## K2AgCuTe2 (space group P-6m2)
r²SCAN results
mean atomic volume: 30.4 A^3/atom

## AtBr2Cl (space group Cmc21)
r2SCAN+D4 results
mean atomic volume: 34.3 A^3/atom

## CrZr4N5 (space group R-3m)
r²SCAN results
a-axis length: 3.203 angstrom
cell length c: 38.59 angstrom
crystal density: 7.077 g cm⁻³
average nearest-neighbor distance ⟨dNN⟩: 2.236 angstrom

## 1T-silicon ditelluride, -2.4% uniaxial strain along [1-100]
rVV10 results
mean atomic volume: 28.6 A^3/atom

## C10H5Cl2NO2 (space group P-1), at 3 GPa
GW (G0W0 from r2SCAN) results
calculated bandgap: 4.64 eV

## In2Ni5 (space group Cccm), +3% biaxial strain in the (001) plane, other dimensions held
r²SCAN results
average nearest-neighbor distance ⟨dNN⟩: 2.519 angstrom
smallest first-neighbour distance of indium: 2.644 angstrom
maximum distance from In to its first-shell neighbors: 2.814 angstrom

## ordered Sr0.5Ca0.5NiO2 (space group I4/mmm)
HSE results
total magnetic moment per atom: 0.00 μ_B/atom

## Hf2FeSi2 (space group P4/mbm)
OFR2 results
remark: doubtful: it includes the strain energy of another functional's geometry
ΔHf: -0.69 eV atom⁻¹